We ran r2SCAN meta-GGA on the (100) face of silver nickel oxide (space group C2/m, No. 12) (15.6 Å film) and found that its magnetic moment per atom is 0.3 μB/atom.
When the (0001) face of hexagonal diterbium trioxide (11.5 Å film) is calculated with r2SCAN meta-GGA, the magnetic moment per atom is 2.4 μB/atom.
We ran HSE06 hybrid DFT on a free-standing 2D crystal of Ca2MnI6 (space group P-31m, No. 162) (2 layers) and found that its magnetic moment per atom is 0.6 μB/atom.
When the (10-10) face of VAl5 (space group P6322, No. 182) (4.2 Å film) is calculated with DFT (PBEsol), the magnetic moment per atom is 0.3 μB/atom.